First-principles data

Ca3Ir2Ge4 (space group C2/m)
functional: DFT (r2SCAN)
density of states within about 0.4 eV of the Fermi level: 0.392 states/eV per atom

In3Te4 (space group R-3m), tungsten substituting for indium (site 1 of 2), 1 out of 12
functional: vdW-DF-cx
density of states within about 0.4 eV of the Fermi level: 0.425 states/eV per atom

CaY3Ag4 (space group P4/mmm), neutral antisite silver on the yttrium sublattice (site 2 of 3), 32-site supercell
functional: DFT (LDA)
density of states within about 0.4 eV of the Fermi level: 0.719 states/eV per atom

IrCoAl2 (space group P4/mmm)
functional: BEEF-vdW
density of states within about 0.4 eV of the Fermi level: 0.319 states/eV per atom
spin polarisation near the Fermi level: 15.53 %
largest spin moment on one atom: 0.498 μB

SrCu2O3 (space group Cmmm), Au substituting for Cu, 1 in 12
functional: hybrid DFT (HSE06)
density of states within about 0.4 eV of the Fermi level: 0.215 states/eV per atom

NbMoSi (space group Pnma)
functional: WC
density of states within about 0.4 eV of the Fermi level: 0.686 states/eV per atom

Mo2Ir3Co3 (space group P-6m2), rhodium substituting for cobalt, 1 out of 9
functional: hybrid DFT (HSE06)
density of states within about 0.4 eV of the Fermi level: 0.363 states/eV per atom
spin polarisation near the Fermi level: 0.44 %
net spin moment of the cell: 12.79 μB
largest spin moment on one atom: 2.072 μB

Y3PtGa3Sn2 (space group P31m)
functional: DFT-PBEsol
density of states within about 0.4 eV of the Fermi level: 0.463 states/eV per atom

V4Au2CN (space group P-3m1)
functional: DFT (r2SCAN)
density of states within about 0.4 eV of the Fermi level: 0.656 states/eV per atom

Sc2InSe (space group P63/mmc)
functional: HSEsol
density of states within about 0.4 eV of the Fermi level: 0.449 states/eV per atom

ordered AlAs0.5Sb0.5 (space group Cm)
functional: r2SCAN+D3(BJ)
density of states within about 0.4 eV of the Fermi level: 0.272 states/eV per atom

KLaFe2O6 (space group P4/mmm), neutral antisite lanthanum on the potassium sublattice, 40-site supercell
functional: hybrid DFT (HSE06)
density of states within about 0.4 eV of the Fermi level: 0.091 states/eV per atom
spin polarisation near the Fermi level: 100 %
largest spin moment on one atom: 3.742 μB

YAu8Al4 (space group C2/m), neutral H interstitial, 26-atom cell
functional: r2SCAN+SOC
density of states within about 0.4 eV of the Fermi level: 0.301 states/eV per atom

La2AgCu3As4 (space group P-4m2), neutral As vacancy (site 1 of 3), 30-atom cell
functional: DFT-PBEsol
density of states within about 0.4 eV of the Fermi level: 0.238 states/eV per atom

ScNi2P2 (space group P-3m1), Nb substituting for Sc, 1 in 6
functional: optPBE-vdW
density of states within about 0.4 eV of the Fermi level: 0.690 states/eV per atom

Sc9Hf6As2N10 (space group Cm), pair in the far arrangement
functional: hybrid DFT (HSE06)
density of states within about 0.4 eV of the Fermi level: 0.253 states/eV per atom

Sr6NbO8 (space group Fm-3m)
functional: N12
density of states within about 0.4 eV of the Fermi level: 0.422 states/eV per atom

GeSi3C3Sn (space group Pm), arsenic substituting for tin, 1 out of 4
functional: DFT (r2SCAN)
density of states within about 0.4 eV of the Fermi level: 0.061 states/eV per atom

Hf6O (space group R-3), neutral oxygen vacancy, 28-site supercell
functional: DFT-PBEsol
density of states within about 0.4 eV of the Fermi level: 0.680 states/eV per atom

Ag2CuAl (space group P4mm)
functional: AM05
density of states within about 0.4 eV of the Fermi level: 0.251 states/eV per atom

CaCu2P2 (space group I4/mmm), neutral Cu vacancy, 25-atom cell
functional: DFT-PBEsol
density of states within about 0.4 eV of the Fermi level: 0.239 states/eV per atom

La5Ga2 (space group C2/c), cadmium substituting for gallium, 1 out of 8
functional: DFT-PBEsol
density of states within about 0.4 eV of the Fermi level: 1.182 states/eV per atom

ordered NiTe0.5Se1.5, neutral tellurium vacancy in a sheet, 36-site supercell
functional: r2SCAN+rVV10
density of states within about 0.4 eV of the Fermi level: 0.367 states/eV per atom

Zr2VPdN (space group P4/mmm), carbon substituting for nitrogen, 1 out of 6
functional: r2SCAN+D3(BJ)-ATM
remark: doubtful: the cells may be in different spin or electronic states, so their differences needn't come from the stated change
density of states within about 0.4 eV of the Fermi level: 0.607 states/eV per atom
net spin moment of the cell: 8.269 μB

Hf3Zr3TiN7 (space group I4mm), phosphorus substituting for nitrogen (site 5 of 7), doped with 7.14% phosphorus
functional: DFT-PBEsol
density of states within about 0.4 eV of the Fermi level: 0.356 states/eV per atom

Pd4AuZn5 (space group P4/mmm), neutral antisite zinc on the gold sublattice, 40-site supercell
functional: DFT (r2SCAN)
density of states within about 0.4 eV of the Fermi level: 0.251 states/eV per atom

ZrCuAl (space group P-6m2), neutral Zr vacancy (site 2 of 2), 36-atom cell
functional: DFT (r2SCAN)
density of states within about 0.4 eV of the Fermi level: 0.644 states/eV per atom

Au5In (space group P2/m), neutral Au vacancy (site 2 of 3), 36-atom cell
functional: DFT (LDA)
density of states within about 0.4 eV of the Fermi level: 0.307 states/eV per atom

MnP-type PdSi (space group Pnma), As substituting for Si, 1 in 16
functional: HSE12s
density of states within about 0.4 eV of the Fermi level: 0.237 states/eV per atom

Y2Fe3Al (space group R-3m), neutral yttrium vacancy, 24-site supercell
functional: DFT-PBEsol
density of states within about 0.4 eV of the Fermi level: 0.960 states/eV per atom
spin polarisation near the Fermi level: -30.21 %
largest spin moment on one atom: 1.830 μB

AuBiAs (space group P213)
functional: r2SCAN+D3(BJ)-ATM
density of states within about 0.4 eV of the Fermi level: 0.418 states/eV per atom

CuAl7 (space group P4/mmm), neutral aluminum vacancy (site 1 of 4), 32-site supercell
functional: DFT (LDA)
density of states within about 0.4 eV of the Fermi level: 0.378 states/eV per atom